DFT results

crystal	case	functional	remark	filled Kohn-Sham level of H relative to the conduction band minimum (charge -1) [eV]
H_i defect in amorphous In-Sb oxide, cation ratio In:Sb = 5:1	averaged across sites	hybrid DFT (HSE06)	a learned potential made the glass; probably too shallow; leaves out levels buried in the valence band, so may be too shallow	-1.66